Computed values

Task: estimate the r²SCAN result for Li2ZrTeO6 (R3).
Answer: 15 component of the elastic stiffness tensor in Voigt notation 13.7 GPa

Q: What does HSE give for MgO₈RaSi₂Sr₂ (P3̄m1, no. 164)?
A: The calculated Eg is 6.41 eV.

Q: What does r2SCAN + spin-orbit coupling give for Br₆HgPdRb₂ (I4/mmm, no. 139)?
A: The spin-orbit-induced spin splitting in the valence band is 0.00 meV, the k-linear spin-splitting coefficient of the valence band is 0.00 eV Å, the conduction-electron spin splitting is 0.00 meV and the conduction-band spin-splitting constant α is 0.00 eV Å.

Q: What does HSE give for Li₂Ni₃O₁₄P₄ (P2₁/c, no. 14)?
A: The calculated Eg is 5.57 eV.